{"compound": "hexagonal K2AgAuTe2", "space_group": "P-6m2", "method": "DFT-LDA", "remark": "doubtful: it includes the strain energy of another functional's geometry", "formation energy [eV atom⁻¹]": -0.62}
{"compound": "Ta2BeNb3", "space_group": "R-3m", "method": "DFT-LDA", "N(E) within ~0.2 eV of EF [states/eV per atom]": 0.952}